Within r2SCAN meta-GGA, W4Co11Al5 (I4/m, tetragonal) is found to have a net moment of 0.7 μB per atom.